DFT results

crystal	system	theory	remark	reacting Ru-N distance at the transition state [Å]	reacting Ru-C distance at the transition state [Å]
Si(100)-(2×1) with one Si–NH₂ and one Si–H per dimer and all Si–NH₂ sites along the same edge of the row	reaction Ru(tmm)(CO)3 → Ru(tmm)(CO)2* + CO (Ru(tmm)(CO)3 = tricarbonyl(trimethylenemethane)ruthenium) at a full inhibitor layer of butanethiol (bound by BuSH + NH2* → C4H9S* + NH3; 3.4 per nm²), less one molecule per cell,, 1.18 nm² of surface per supercell	r²SCAN+rVV10	an unconfirmed saddle	2.83	2.61
native oxide of molybdenum, modeled as amorphous MoO₃ with 4.1 OH per nm²	reaction [C4H12NSi]* + Ru(tmm)(CO)3 → [C4H12NSi]Ru(tmm)(CO)2* + CO (Ru(tmm)(CO)3 = tricarbonyl(trimethylenemethane)ruthenium) at a full inhibitor layer of bis(dimethylamino)dimethylsilane (bound by SiMe2(NMe2)2 + H* → SiC4H12N* + C2H7N; 2.0 per nm²), 1.46 nm² of surface per supercell	r²SCAN+rVV10	an unconfirmed saddle; one patch of a glass that a learned potential made	2.95	2.73
clean copper (111) surface	reaction [C2H2N3]* + Ru(tmm)(CO)3 → [C2H2N3]Ru(tmm)(CO)2* + CO (Ru(tmm)(CO)3 = tricarbonyl(trimethylenemethane)ruthenium) at a full inhibitor layer of 1,2,4-triazole (bound by triazole → C2H2N3* + ½ H2; 5.4 per nm²), less one molecule per cell,, 1.48 nm² of surface per supercell	r²SCAN+rVV10	a spectator ligand has slipped on or left its metal; an unconfirmed saddle; its electronic state is in doubt	2.21	2.48
clean (100) surface of TiN	reaction [C3H3N2]* + Ru(tmm)(CO)3 → [C3H3N2]Ru(tmm)(CO)2* + CO (Ru(tmm)(CO)3 = tricarbonyl(trimethylenemethane)ruthenium) at a full inhibitor layer of imidazole (bound by imidazole → C3H3N2* + ½ H2; 3.9 per nm²), less one molecule per cell,, 1.78 nm² of surface per supercell	r²SCAN+rVV10	an unconfirmed saddle	2.78	2.48